Calculated properties

K2Pd3Se4 in Fddd, orthorhombic by r²SCAN => formation energy -0.81 eV/atom